Simulation summary

Compound & System & Functional & Remark & Result \\
\hline
wurtzite GaN with B on 16.7% of the cation sites & stress-free, one quasi-random Ga40B8N48 cell, uniform polarization reversal through the layered hexagonal structure & r²SCAN & the same calculation in r2SCAN+rVV10 missed its lab check; real films switch at far lower fields & intrinsic coercive field from the maximum slope of the switching path, forward 35.8 MV/cm; intrinsic coercive field for backward switching, from the steepest slope of the energy path 34.4 MV/cm \\
4H-CSi & P$_{\mathrm{C}}$-H$_{\mathrm{i}}$, 4H polytype, charge 0, on the C site with 4 Si at 1.89 Å, atom: P with 4 Si at 2.14 to 2.23 Å, part of the defect & r²SCAN ΔSCF & such values missed their lab check, which had only other elements & ΔE$_{B}$(P 2p) relative to P_Si (q = +1) -3.75 eV; initial-state contribution to the P 2p core-level shift relative to substitutional P on the Si site in charge state +1 -3.65 eV; P 2p XPS shift due to final-state effects (referenced to phosphorus substituting for silicon in the +1 charge state) -0.10 eV \\